Computed values

| compound | symmetry | functional | result |
|---|---|---|---|
| C4H3N3O | Pna21 | r²SCAN+rVV10 | density-of-states mass of conduction electrons 11 m_0; effective density of states in the conduction band at 300 K 9.1e+20 per cm³; ΔE to next CB 0.00 eV; valence-band hole effective mass 7.8 m_0; density-of-states mass md* for holes 16 m_0; effective valence band density of states (300 K) 1.6e+21 per cm³ |
| C10H14F6N2O4V2 | P-1 | r²SCAN+rVV10 | H–O nearest-neighbor distance 0.99 Å; N–H nearest-neighbor distance 1.04 Å; H–C nearest-neighbor distance 1.08 Å; NN C–C separation 1.38 Å; H–F nearest-neighbor distance 1.59 Å; V–O nearest-neighbor distance 1.61 Å |
| tetragonal ordered Hf0.25Zr0.5Ti0.25 | I-4m2 | DFT (r2SCAN) | Hf–Ti nearest-neighbor distance 3.12 Å; Hf–Zr nearest-neighbor distance 3.12 Å; NN Zr–Zr separation 3.12 Å |
| tetragonal U2Pd2Sn | P4/mbm | DFT (r2SCAN) | 6d orbital population per U atom (occupied states) 2.5; occupied U 6d band center relative to the Fermi level -2.70 eV; 5f orbital population per U atom (occupied states) 3.0; occupied U 5f band center relative to the Fermi level -0.53 eV; 4d orbital population per Pd atom (occupied states) 9.1; occupied Pd 4d band center relative to the Fermi level -3.81 eV |